Calculated properties

harmonic transition-state theory on RPBE//rev-vdW-DF2 gives the reaction (CH3)2NNH2* → N(CH3)2* + NH2* on Ru(0001) precovered with 2.9 tmm per nm² (1.02 nm² cell, tmm: trimethylenemethane) (remark: any barrier to entering the layer is left out; may be too fast, as any rise to the separated fragments isn't counted) a common logarithm of the reaction probability per surface collision from the gas phase at 300 °C, layer blocking not included of -24.2.